{"compound": "OH-terminated m-ZrO2(-111) (4.5 bridging OH nm⁻²)", "system": "surface Zr atom (bonded to 7 O and H; 1.2 Å below the adsorbate-free surface's top heavy atom) beside intact adsorbed SiH2(NHtBu)2, coverage 0.75 per nm²", "method": "HSE06 ΔSCF on r2SCAN+rVV10 geometries", "remark": "its lab check passed, but had no case like this; its calibration, in a metal, may not carry over; a bond of the surface opens; less sure for a transition metal in a compound", "BE(Zr 3d5/2) relative to E_vac of the surface prior to adsorption (single-line experimental calibration) [eV]": 186.47}